DFT results

Q: What does GGA-PBEsol give for Al2GaP3 (space group P3m1, No. 156) (uniaxial strain ∥ [0001]: -0.8%)?
A: The volume is 20.3 A^3/atom.